First-principles data

| Formula | Symmetry | System | Functional | Remark | Result |
|---|---|---|---|---|---|
| gaseous GeH4 | - | name: germane | ωB97X-D3(BJ) | - | germanium–hydrogen distance (centre to ligand) 1.532 Å; θ$_{min}$(H–Ge–H) 109 deg; maximum H-Ge-H angle 110 deg |
| rutile-type TiO$_2$ with 1 Zr substituted for Ti per 8 formula units | - | (110) film at -2% biaxial strain, space group Imm2, the ideal rutile cell's axes a ≤ b, single domain at 0 K and fixed strain | r²SCAN+rVV10 with PBEsol's Born charges and ε∞ | this method missed its lab check; for one orientation of the dopants; the field probably drives it into or near another form; r2SCAN+rVV10 missed a lab check of how strain shifts anatase's soft mode; undoped rutile TiO2 comes out much too soft | out-of-plane polarization change ΔP$_⊥$ under a field of 1 MV/cm applied in the softer sense 23.17 μC/cm²; stored energy density U (E = 1 MV/cm, out of plane, softer polarity) 11.25 J/cm³ |
| gaseous GaBr3(C2H4)⁺ | - | doublet, cation of: tribromo(ethylene)gallium | ωB97X-D3(BJ) | - | ZPVE 1.541 eV |
| a-Si$_3$N$_4$ with 4.3 NH$_2$/nm² and 4.3 NH/nm² | - | reaction Ru(C6H6)(chd) → Ru(C6H6)* + chd (Ru(C6H6)(chd) = (benzene)(1,3-cyclohexadiene)ruthenium) at a full inhibitor layer of acetic acid (bound by AcOH + NH2* → C2H3O2* + NH3; 4.3 per nm²), 1.16 nm² supercell, gas pressure 10 Pa | transition-state theory on rev-vdW-DF2//r²SCAN+rVV10 | not checked against measurements; from a constrained structure, not a true saddle; its edge-sharing tetrahedra may be unusually reactive; one patch of a glass that a learned potential made; the constraint may raise the top; the slab has a lower form; the true top may be higher; with estimated vibrations | log10 of the net rate per site in s⁻¹ at 150 °C, ignoring competing reactions -39.5; log10 of the net rate per site in s⁻¹ at 250 °C, ignoring competing reactions -32.1; log10 of the net rate per site in s⁻¹ at 350 °C, ignoring competing reactions -27.1 |
| Ir(111), with a quarter layer of O in fcc hollows (2×2) | - | Cl atom (bonded to Ir of the surface; accepting an H bond from O) of reacted SiHCl3 (split into Cl2Si (on Ir and O), H (on O) and Cl (on Ir)), coverage 0.98 per nm² | r²SCAN ΔSCF on r²SCAN+rVV10 geometries | not checked against measurements; other products may be lower | Cl 2p3/2 CLS vs. Si-bonded Cl in gas-phase SiHCl$_3$ (WF of the adsorbate-free surface added) -3.60 eV; initial-state term of ΔE$_B$(Cl 2p3/2) relative to Cl attached to Si in SiHCl$_3$ gas, after adding the work function Φ of the adsorbate-free surface -0.39 eV; final-state effect on the Cl 2p3/2 core-electron binding energy shift from Cl bonded to Si in gaseous SiHCl$_3$, with energy scales aligned by adding the adsorbate-free surface's work function -3.21 eV |
| 3C-SiC | F-43m | Ge incorporated on the C sublattice (GeC), charge state +2, 2 unpaired electrons, free-carrier scattering neglected | r²SCAN + T-matrix and Boltzmann transport | this method missed its lab check on dopants that give free carriers; the defect's scattering is probably a little low; leaves out scattering by the defect's spin or reorientation; may not be converged in the phonon mesh; rough, as it's largely extrapolated to long waves; rough, as its electronic state depends on the k-points | κ$_{ph}$ (T = 300 K, n$_{def}$ = 1 × 10²¹ cm⁻³) 73.2 W m⁻¹ K⁻¹ |
| amorphous InGaZnO_x (In/Ga/Zn molar ratio 3/1/2) | - | Zn atom (bonded to 4 O; 2.91 Å from the defect) at an O vacancy (charge +2; the missing O was bonded to 2 In, 1 Ga and 1 Zn; nearest metals In at 2.1 Å, In at 2.3 Å, Ga at 2.4 Å, Zn at 2.9 Å and Ga at 3.3 Å) | HSE06 on r²SCAN geometries | such values missed their lab check; a learned potential made the glass; includes a lasting rearrangement of the glass | C_Q(⁶⁷Zn) -33.5 MHz |
| Hg$_3$Tl | Pm-3m | r2SCAN lattice parameters and atomic positions | r²SCAN + SOC + Boltzmann transport with a constant mean free path | the same calculation in r2SCAN missed its lab check | apparent carrier concentration from the magnitude of the mean Hall coefficient at 295 K 1.02 ×10²² cm⁻³; Hall mobility at 295 K normalized to a 1 nm mean free path 4.30 cm2/V·s |
| polar orthorhombic (Pca21) ZrO2 with Ge on 12.5% of the cation sites, with the dopants filling adjacent cation planes in turn, normal to the polar phase's a axis | - | stress-free, Zr28Ge4O64 cell, lowest unconstrained path found for polarization reversal in 32 formula units | DFT (PBEsol) | not checked against measurements | barrier height for polarization switching 13.7 meV per formula unit |
| amorphous-phase InGaZnO$_4$ | - | O atom (bonded to 2 In and 1 Ga; 3.91 Å from the defect) at an O vacancy holding two H (charge 0; as two H on metals; the missing O was bonded to 2 In, 1 Ga and 1 Zn; nearest metals Ga at 2.1 Å, In at 2.2 Å, Zn at 2.3 Å, In at 2.5 Å and Zn at 3.2 Å) | LAK on r²SCAN geometries | such values missed their lab check; a learned potential made the glass; the sign means little, as η is near 1 | ¹⁷O quadrupole coupling constant (C_Q) 3.49 MHz |
| amorphous-phase Ga$_2$O$_3$ | - | O atom (bonded to 3 Ga; 2.35 Å from the defect) at interstitial H (charge -1; as H on metal; nearest metals Ga at 1.7 Å, Ga at 1.8 Å, Ga at 2.6 Å, Ga at 3.2 Å and Ga at 3.4 Å) | HSE06 on r²SCAN geometries | such values missed their lab check; a learned potential made the glass; usually not the lowest form at this charge | ¹⁷O quadrupole coupling constant (C_Q) 5.78 MHz |
| a free-standing (110) film of 8 cation layers cut from polar orthorhombic (Pca21) ZrO2 | - | polar axis c, with 1 H2O taken up on each face per 37 Å² cell | r²SCAN on r²SCAN+rVV10 geometries | not checked against measurements | energy with respect to the bulk monoclinic (P21/c) phase and isolated H$_2$O at 0 K 269.1 meV per cation; relative energy of the parent bulk polymorph, referenced to bulk monoclinic P21/c 50.0 meV per cation |
| parallel heterobilayer of PtS$_2$ on GaS with AbbA BcA stacking | - | bottom-up stacking notation, uppercase anions, strained into a commensurate 1×1 cell | optB86b-vdW | not checked against measurements | potential step (top vacuum minus bottom vacuum) -224.9 mV; rigid-layer shear mode frequency 18.5 cm-1; wavenumber of the rigid-layer breathing mode 29.3 cm-1 |
| TiN | Fm-3m | free-standing 2.33 nm thick (100) film, number of atomic layers N = 11 | RPBE on rescaled r²SCAN geometries | not checked against measurements | excess energy with respect to bulk at 0 K 0.052 eV per atom; excess energy normalized by the nominal surface area at 0 K 1.01 J m-2 |
| Mo(cyclo-CCHCHCHCH)* → Mo* + cyclo-CCHCHCHCH* on Mo(111) | - | - | optB88-vdW//rev-vdW-DF2 | this method puts whole depositions too far uphill | reaction energy with each species adsorbed separately 0.18 eV |
| HfO$_2$(-111) (monoclinic, hydroxylated, terminal OH 2.3/nm², bridging OH 2.3/nm²) | - | aniline adsorbed, surface cell area 1.31 nm² | ωB97M-V//r²SCAN+rVV10 | not checked against measurements | adsorption energy of the intact molecule, negative when bound -1.82 eV |
| hydroxylated α-Al2O3(0001), with 15.3 bridging OH per nm² | - | reaction O-H* + W(NtBu)2(NMe2)2 → O-W(NtBu)2(NMe2)* + HNMe2 (first ligand exchange), 1.37 nm² cell | rev-vdW-DF2//r²SCAN+rVV10 | not checked against measurements; other bonds change too | energy of reaction between isolated reactants and isolated products -1.26 eV; energy change from separated reactants to products still adsorbed on the surface -0.54 eV |
| cleavage by aqueous HCl of the Ti–N bond in a Ti(OH)$_3$-NHTi(OH)$_3$ cluster modeling the oxidized surface of titanium nitride | - | explicit solvation by 3 extra waters, 1 molar etchant in preassociated form, bond from metal to entering group formed first | PBE0-D3(BJ)/SMD//B3LYP-D4 | this method missed its lab check; in ωB97M-V/SMD it lies below a neighboring minimum, so is no barrier from that side; includes the metal's uptake of water; the metal may hold too few waters; forms with a further bridge, which can be much lower, were left out | first transition-state free energy referenced to the reactants at infinite separation (titanium–chlorine bond formation, 25 °C) -29.1 kJ mol⁻¹ |
| RuAl(110)/WC-type TaN(0001) CSL heterointerface (Ta-terminated TaN) with interstitial O | - | Γ = 1/1.51 atoms/nm², 6:10 interface supercell, twisted by 24.7°, TaN lattice strained 1.6% and -0.5% | r2SCAN meta-GGA | this method missed its lab check; an idealized interface, with no sites tried inside the TaN; its electronic state is unsure; the host has moments that may be an artifact; the conductor would break within itself first | Rice-Wang change in cleavage work per impurity atom (negative when embrittling), impurity left on the TaN side of the cleaved interface -3.04 eV; ΔW$_{sep}$/A, solute on the TaN fracture surface -0.32 J m-2 |
| Cu$_2$O(100) with 5.6 bridging OH/nm² (model of native copper oxide) | - | reaction C2H5O* → C2H4 + OH* at a full inhibitor layer of ethanol (bound by EtOH + OH* → C2H5O* + H2O; 5.6 per nm²), surface cell area 1.43 nm² | r²SCAN+rVV10 | - | bond distance of the new H-O bond in the final state 0.97 Å |
| decomposition of *CCN to *CN and *C over γ-TiAl(110) with Al termination | - | - | optB88-vdW//rev-vdW-DF2 | the same calculation in rev-vdW-DF2 missed its lab check | activation energy (E$_a$) relative to the adsorbed reactant state 1.03 eV |
| zinc blende GaP | F-43m | Hf incorporated on the Ga sublattice (HfGa), dopant-favourable growth limit, (Δμ_Hf, Δμ_Ga) = (-1.82, 0) eV with respect to the elements | r²SCAN with HSE06 band edges + a polaron self-interaction correction | not checked against measurements | E$_{form}$ at the VBM (q = 0) 2.83 eV |
| [Pd(NH$_2$OH)$_2$(H$_2$O)$_2$]²⁺ complex in water | - | square planar, singlet, ligand bound by 2 amine N, protonated at O on N ×2; ligand, in any protonation state: hydroxylamine | B3LYP-D4/C-PCM with no outer waters | - | shortest bond length from Pd to the ligand's amine N 2.017 Å; longest bond length from Pd to the ligand's amine N 2.026 Å; d$_{min}$(Pd–OH2) 2.087 Å; Pd–H2O bond length (max) 2.096 Å |
| the gas-phase dissociation Ni(EtCp) → Ni + EtCp | - | - | ωB97M-V//ωB97X-D3(BJ) | not checked against measurements; unsure, as CCSD(T) disagrees | ΔE$_{diss}$(0 K) 2.81 eV |